- PtRh in I4₁/amd, tetragonal, neutral platinum vacancy, 32-atom cell: r2SCAN mean outward relaxation of the nearest neighbours around the defect -0.056 Å, largest displacement of a host atom 0.076 Å
- Ag₄Au₅Zn₄ in P-1, triclinic, neutral silver on the gold site (next to 3 Ag, 4 Au and 5 Zn), 26-atom cell: r2SCAN mean outward relaxation of the nearest neighbours around the defect 0.003 Å, largest displacement of a host atom 0.055 Å
- C₅Hf₄V in I4/mmm, tetragonal, neutral vanadium on the hafnium site (site 1 of 2), 50-atom cell: r2SCAN mean outward relaxation of the nearest neighbours around the defect -0.064 Å, largest displacement of a host atom 0.235 Å
- BLaPd₄ in P6/mmm, hexagonal, neutral palladium on the lanthanum site (6-fold site), 36-atom cell: r2SCAN mean outward relaxation of the nearest neighbours around the defect -0.067 Å, largest displacement of a host atom 0.376 Å
- HgZn7S4Te4 in P3m1, neutral S vacancy (site 4 of 4), 48-atom cell: r2SCAN mean outward relaxation of the nearest neighbours around the defect -0.175 Å, largest displacement of a host atom 0.888 Å
- CsK₂O₈P₂Yb in P-3m1, trigonal, neutral ytterbium on the potassium site, 28-atom cell: PBEsol mean outward relaxation of the nearest neighbours around the defect -0.066 Å, largest displacement of a host atom 1.119 Å
- HfInRhRu in F-43m, cubic, neutral rhodium on the hafnium site, 32-atom cell: r2SCAN mean outward relaxation of the nearest neighbours around the defect -0.025 Å, largest displacement of a host atom 0.059 Å
- AlGa₅N₆ in C222, orthorhombic, neutral nitrogen vacancy (next to 4 Ga), 24-atom cell: r2SCAN mean outward relaxation of the nearest neighbours around the defect -0.064 Å, largest displacement of a host atom 0.089 Å
- IrLa₄PdTe₂ in P2/m, monoclinic, neutral tellurium on the iridium site, 32-atom cell: r2SCAN mean outward relaxation of the nearest neighbours around the defect 0.278 Å, largest displacement of a host atom 0.294 Å
- AlGaInP₃ in P2₁, monoclinic, neutral phosphorus on the gallium site, 24-atom cell: r2SCAN mean outward relaxation of the nearest neighbours around the defect 0.029 Å, largest displacement of a host atom 0.408 Å
- CdF₇TlZr in Cmcm, orthorhombic, neutral thallium vacancy, 40-atom cell: r2SCAN mean outward relaxation of the nearest neighbours around the defect 0.183 Å, largest displacement of a host atom 0.473 Å
- Au₄Mg₆Sr in P-6m2, hexagonal, neutral magnesium vacancy (11-fold site), 33-atom cell: r2SCAN mean outward relaxation of the nearest neighbours around the defect -0.020 Å, largest displacement of a host atom 0.102 Å
- ScTiIrNi in F-43m, neutral Ti-on-Ir antisite, 32-atom cell: r2SCAN mean outward relaxation of the nearest neighbours around the defect 0.041 Å, largest displacement of a host atom 0.048 Å
- GePd₅Sn in P4/mmm, tetragonal, neutral palladium on the tin site, 28-atom cell: r2SCAN mean outward relaxation of the nearest neighbours around the defect -0.014 Å, largest displacement of a host atom 0.026 Å
- As₂Ni₄Sc in P4₂/mnm, tetragonal, neutral nickel vacancy, 28-atom cell: r2SCAN mean outward relaxation of the nearest neighbours around the defect -0.031 Å, largest displacement of a host atom 0.120 Å
- O₄S₃Y₄ in Amm2, orthorhombic, neutral yttrium vacancy (site 1 of 3), 33-atom cell: r2SCAN mean outward relaxation of the nearest neighbours around the defect 0.211 Å, largest displacement of a host atom 0.264 Å